Computed values

Task: estimate the DFT-PBEsol result for the I_Se defect in wurtzite MgSe (P6₃mc) (1 out of 36).
Answer: substitution energy E_sub 1.92 eV

Q: What does DFT-PBEsol give for a (101)-oriented ZrNb₄Mn₅ surface (P4/mmm) (film 11.9 angstroms in thickness)?
A: The E_surf is 2.93 J/m2.

Q: What does hybrid DFT (HSE06) give for a (101̄0)-oriented TiZn₂ Laves phase surface (film 4.3 angstroms in thickness) (remark: doubtful: it includes the strain energy of another functional's geometry)?
A: The E_surf is 1.62 J/m2.

Task: estimate the DFT (r2SCAN) result for LaAg₂Al₃ (P6/mmm).
Answer: unit-cell edge length a 5.600 Å and unit-cell parameter c 4.384 Å